DFT results

crystal, system, theory, remark, "pre-reaction IR intensity summed over their stretching modes, with the field perpendicular to the surface [km/mol]"
OH-terminated amorphous SiO₂ (4.1 OH nm⁻²), "cell's unreacted O-H bonds (3, held in place) around the step O-H* + Si(nPr)(OMe)3 → O-Si(nPr)(OMe)2* + MeOH, 1.5 nm² cell", PBEsol Born charges, "not checked against measurements; one small patch, and a learned potential made the glass; rough, from few k-points", 25
(2×1) Si(001) with H termination everywhere else, "cell's unreacted Si-H bonds (14, held in place) around the step Cl* + H* → HCl(g) (with both atoms from the first of two neighbouring top atoms that aren't dimerised (SiH-Cl and SiH-H); each site atom also has an outer H), 2.4 nm² cell", PBEsol Born charges, "not checked against measurements; rough, from few k-points", 169